## tetragonal Nb4Ba3O12 (P4/mmm)
HSE06 results
density: 6.18 g/cm³
energy above competing phases: 22 meV/atom

## cubic Co3Mo3N (Fd-3m)
r2SCAN+rVV10 results
density: 9.61 g/cm³
energy above competing phases: 9 meV/atom
cohesive energy: 5.56 eV/atom
states at Fermi level: 0.64 per eV per atom

## L12 Cu3Pd
r2SCAN results
density: 9.96 g/cm³
energy above competing phases: -11 meV/atom
cohesive energy: 4.04 eV/atom
states at Fermi level: 0.37 per eV per atom

## Lu7Fe2Te2 (Imm2), no spin
r2SCAN results
density: 10.02 g/cm³
cohesive energy: 4.43 eV/atom
states at Fermi level: 0.881 per eV per atom

## trigonal RbGeIO6 (P312)
r2SCAN results
density: 4.48 g/cm³
energy above competing phases: 19 meV/atom
cohesive energy: 3.70 eV/atom

## beta-tin Ge
r2SCAN results
density: 6.46 g/cm³
cohesive energy: 3.52 eV/atom
states at Fermi level: 0.356 per eV per atom
observed: Ge (Fd-3m): cohesive energy = 3.9 eV per atom (sublimation energy); Ge (diamond, Fd-3m): density = 5.36 g/cm³ (293 K)

## trigonal CrAl7Ag8O16 (P-3m1)
r2SCANh results
density: 6.36 g/cm³
energy above competing phases: 2 meV/atom

## MgS (F-43m)
r2SCAN+rVV10 results
density: 2.08 g/cm³
cohesive energy: 4.09 eV/atom
observed: MgS (Fm-3m): cohesive energy = 4 eV per atom (from formation heats); MgS (cubic, Fm-3m): density = 2.68 g/cm³ (298 K)

## LaV3O9 (P21/m)
r2SCAN results
density: 4.19 g/cm³
energy above competing phases: 15 meV/atom
cohesive energy: 6.18 eV/atom

## Mn4FeGa (C2/m)
PBEsol results
density: 8.47 g/cm³
energy above competing phases: 51 meV/atom
states at Fermi level: 0.76 per eV per atom

## Er4RuHg (F-43m)
r2SCAN+rVV10 results
density: 11.13 g/cm³
energy above competing phases: 12 meV/atom
states at Fermi level: 0.68 per eV per atom

## tetragonal AlGaZnS4 (I-4)
r2SCAN results
density: 3.29 g/cm³
energy above competing phases: 3 meV/atom
cohesive energy: 3.86 eV/atom

## cubic Hf32O (Pm-3m), spin-restricted
r2SCAN results
density: 13.28 g/cm³
cohesive energy: 6.42 eV/atom
states at Fermi level: 1.132 per eV per atom

## SrO2 (Pnma)
r2SCAN+rVV10 results
density: 4.46 g/cm³
energy above competing phases: 28 meV/atom
cohesive energy: 4.69 eV/atom
observed: SrO2 (tetragonal, I4/mmm): density = 4.78 g/cm³ (298 K)

## tetragonal TlBC4N4 (I4_1/a)
r2SCAN results
density: 2.98 g/cm³
energy above competing phases: 487 meV/atom
cohesive energy: 5.58 eV/atom
observed: density = 2.895 g/cm³ (tetragonal, calculated from X-ray cell)

## cubic Nb6Ca4O19 (I23)
r2SCAN+rVV10 results
density: 4.35 g/cm³
energy above competing phases: 135 meV/atom
cohesive energy: 6.62 eV/atom